α-cristobalite SiO₂(101) surface with 4.9 single silanol groups per nm², ordered monolayer of the silanetriol C12H25F3O3Si (O-H* + R-Si(OH)3 → O-Si(OH)2R* + H2O, R = 12,12,12-trifluorododecyl) / rev-vdW-DF2 (remark: this kind of calculation missed its lab check; the silanes aren't cross-linked) / molecular surface concentration (2.45 or 4.9, whichever has the lower energy per molecule): 2.45 molecules/nm²
hydroxylated (1̄11) face of monoclinic-phase HfO₂ bearing 2.3 terminal and 2.3 bridging OH groups per square nanometer, surface Hf atom (bonded to 6 O, and to N of the adsorbate; 1.8 Å below the adsorbate-free surface's top heavy atom) beside intact adsorbed N2H4, coverage 0.76 per nm² / PBEsol ΔSCF on r2SCAN+rVV10 geometries (remark: its lab check passed, but had no case like this; its calibration, in a metal, may not carry over; less sure for a transition metal in a compound) / Hf 4f7/2 binding energy (referenced to the vacuum level of the adsorbate-free surface, calibrated to one measured line): 21.03 eV
Si, Re_Si center, net spin 2 μB at charge +1 and 1 μB at charge 0 / DD-r2SCAN / total mass-weighted distortion ΔQ (+1/0): 0.60 amu^½ Å / maximum atomic displacement between charge states +1 and 0: 0.04 Å
dissociative ionization of gaseous CrOF into CrF + O⁺ + 2 e⁻ by electron impact / r2SCAN-D4//ωB97X-D3(BJ) (remark: not checked against measurements) / 0 K thermochemical limit for the reaction: 19.06 eV
the reaction AlClI3* → AlClI2* + I* on Al/Sc-terminated Al3Sc(111) / harmonic transition-state theory on RPBE//rev-vdW-DF2 (remark: further bonds break past the saddle) / log10 k_fwd (s⁻¹) at 200 °C: 9.4 / log10 k_fwd (s⁻¹) at 300 °C: 9.9 / log10 k_fwd (s⁻¹) at 400 °C: 10.3 / log10 of the backward rate constant in site⁻¹ s⁻¹ at 300 °C and unit coverages: 3.7
low-density amorphous InGaZnO₄ (4.75 g/cm³), O atom (bonded to 1 Ga and 2 Zn at 1.81 to 1.92 Å) (the higher in coupling of 2 such), defect-free, quenched sample 4 / LAK on r2SCAN geometries (remark: such values missed their lab check; a learned potential made the glass) / ¹⁷O quadrupolar coupling constant C_Q: 4.48 MHz
bulk solid HfF₄ (C2/c), etch reaction HfF4(s) + 2 Hacac(g) → HfF2(acac)2(g) + 2 HF(g) / rev-vdW-DF2//r2SCAN+rVV10 (remark: only r2SCAN+rVV10 has a lab check's verdict) / overall reaction energy per removed atom: 1.63 eV
AlH3(N(CH3)3) adsorbed on Al-terminated Al3Ta(110) precovered with 3.6 N(CH3)2 per nm², 1.4 nm² cell / r2SCAN+rVV10//rev-vdW-DF2 (remark: the same calculation in rev-vdW-DF2 missed its lab check on clean surfaces; an adsorbed state may be short-lived) / adsorption energy E_ads (negative = bound): -0.56 eV
bare, unpassivated (0001) surface of the α polymorph of Al₂O₃, surface Al atom (bonded to 3 O, and to O of the adsorbate; 0.2 Å above the adsorbate-free surface's top heavy atom) beside reacted SiMe3(OH) (split into C2H7OSi (on Al and O) and CH3 (on Al)), coverage 0.73 per nm² / r2SCAN+rVV10 (remark: other products may be lower) / d_min(Al–O): 1.70 Å / maximum Al–O bond length: 1.72 Å / r(Al_surf–O_ads): 1.87 Å
InCl₂(OH₂) → InCl₂ + H₂O (gas phase) / r2SCAN-D4//ωB97X-D3(BJ) (remark: not checked against measurements) / bond cleavage energy at 0 K: 0.66 eV
bare Mo(110), ordered monolayer of the alkyne C12H5F17 (R-C≡CH → RCC* + ½ H2, R = 1H,1H,2H,2H-perfluorodecyl), 2.86 molecules per nm², 1 per cell / BEEF-vdW on rev-vdW-DF2 geometries (remark: this kind of calculation missed its lab check; such changes were mostly too negative) / work function difference (coated minus uncoated): 0.58 eV
Y_Hf–V_O pair at the 180° (010) DW in polar o-phase Hf₀.₅Zr₀.₅O₂ (Pca2_1), with the tetragonal pattern reversed and the polar layers in register, which is locally Pbca, cations ordered in planes that alternate along c, charge +1, defect at (0, 0, 0) and (-0.25, -0.25, -0.25) of the non-polar parent's cell, 3-fold O site, one defect per 53 Å² of wall, wall moving with oxygen crossing the cation plane / r2SCAN on r2SCAN+rVV10 geometries (remark: not checked against measurements; a lower path may be missing; a well on the path isn't counted; uncorrected for its images' field, which can attract the wall) / Ea for domain-wall motion past the defect (overall, easy direction): 0.887 eV / overall barrier to wall passage through the defect, higher-barrier direction: 1.584 eV
zinc-blende GeSi (F-43m), Y on Si's site, ordered model, charge +1, Y relaxed off the site, no free-carrier scattering, 1e20 defects/cm³ / HSE06 (partly with r2SCAN force constants) + T-matrix and Boltzmann transport (remark: the same calculation in r2SCAN missed its lab check on dopants that give free carriers; rough, as its electronic state depends on the k-points; the real, disordered material conducts heat much less well) / suppression of the phonon thermal conductivity at 300 K: 78 % / extra thermal resistivity at T = 300 K: 26 m K/kW
reaction HI* + O* → OH* + I* on Si-terminated MnP-type RhSi(011) (axes b < a < c) / RPBE//rev-vdW-DF2 (remark: not checked against measurements) / reaction energy at infinite separation of the adsorbed species: -2.33 eV
regular Si-Si bond near the Si₄O₅N₂/Si(001) interface, 1.0 Å into the Si from interface 1, total charge +1, reaction: among the atoms of Si-H-Si, a step that breaks Si-H and Si-H and forms Si-Si and O-H / HISS + transition-state theory with a kT/h prefactor (remark: one path at one site in one model; a more direct path may be much lower; not checked against measurements) / order of magnitude, log10(k/s⁻¹), of the forward rate with zero-point vibrational energy correction at 125 °C: -14.3 / order of magnitude, log10(k/s⁻¹), of the forward rate with zero-point vibrational energy correction at 400 °C: -3.0
substitutional fluorine impurity (F_O) in amorphous In-Ga-Zn-O of composition In:Ga:Zn = 2:3:1, at an O site originally bonded to Ga at 1.84 Å, Ga at 1.85 Å, In at 2.16 Å / r2SCAN (remark: a learned potential made the glass; not checked against measurements; one site in one model) / reaction energy Er for occupying the vacant O site from ½F₂ (charge state going from 0 to +1, electron chemical potential at the CBM, negative if downhill): -4.56 eV / reaction energy Er for occupying the vacant O site from ½F₂ (charge state going from +2 to +1, electron chemical potential at the CBM, negative if downhill): -4.65 eV
isolated Pt adatom on Ir(111) / r2SCAN+rVV10 (remark: this method missed its lab check on metal adatoms) / adsorption energy referenced to the isolated gas-phase atom (negative if bound): -5.170 eV
gaseous (allyl)(cyclopentadienyl)palladium (PdCp(allyl)), C atom (bonded to 2 H, C and Pd; one of 2 alike), isolated molecule / r2SCAN ΔSCF on r2SCAN+rVV10 geometries (remark: its lab check passed, but lacked some of these elements) / C 1s ionization potential (IP, relative to vacuum, aligned to one experimental line): 289.94 eV / C 1s chemical shift referenced to the carbon atom bonded to 4 H in the free CH₄ molecule: -0.90 eV / initial-state contribution to the C 1s core-level shift relative to C bonded to 4 H in gas-phase CH₄: 0.96 eV / final-state contribution to the C 1s core-level shift relative to C bonded to 4 H in gas-phase CH₄: -1.86 eV
gaseous AlMe3(C2H4)⁻, doublet, anion of: (ethylene)trimethylaluminium / ωB97X-D3(BJ) / shortest center-to-ligand Al-C distance: 2.021 Å / largest Al–C separation between centre and ligand: 2.909 Å / smallest carbon–aluminum–carbon angle: 110 deg / largest carbon–aluminum–carbon bond angle: 111 deg / smallest C-Al-C2H4 angle: 100 degrees / largest C-Al-C2H4 angle: 124 degrees
Ta (Im3̄m, #229), Mo in solid solution / RPBE on r2SCAN geometries (remark: the same calculation in r2SCAN missed its lab check on differences between solutes) / activation energy for vacancy-mediated diffusion at equilibrium, referenced to the most stable site: 4.06 eV
La₄MgIr (F4̄3m, #216), r2SCAN structure / r2SCAN + Boltzmann transport with a constant relaxation time (remark: this method missed its lab check on Hall coefficients for a constant mean free path) / ordinary RH at 295 K (low-field limit, negative if electron-like): -16.7 ×10⁻¹⁰ m³/C
antipolar Pbca ZrO₂ (100) slab in vacuum (6 cation layers), indexed on a 10.1 × 5.3 × 5.1 Å cell, at +1.5% biaxial strain, bare / r2SCAN+rVV10 (remark: the same calculation in HSE06 missed its lab check; the k-mesh can miss a band edge) / mean bulk-based ionization potential (IP) of the top and bottom surfaces: 7.87 eV
β-Si₃N₄ (0001) with surface densities of 6.0 nm⁻² for NH₂ and 6.0 nm⁻² for NH, Hf atom (bonded to 4 Br, and to N of the surface) of intact adsorbed HfBr4, coverage 0.67 per nm² / HSE06 ΔSCF on r2SCAN+rVV10 geometries (remark: its lab check passed, but had no case like this; its calibration, in a metal, may not carry over; less sure, as electrons probably drifted into a level that the hole pulls down; less sure for a transition metal in a compound) / Hf 4f7/2 binding energy (referenced to the vacuum level of the adsorbate-free surface, calibrated to one measured line): 21.37 eV
the reaction Ti(N(CH3)2)4* → Ti(CH3NCH2)(N(CH3)2)3* + H* on Si-terminated TiSi(210) (axes b < c < a) / rev-vdW-DF2 / C-H separation at the saddle point for the dissociating bond: 1.72 Å / ν‡ (magnitude of the imaginary frequency, fixed slab): 774 cm⁻¹ / net adsorbate charge at the transition state from Bader analysis: -0.49 e / ZPE correction to the forward barrier: -0.16 eV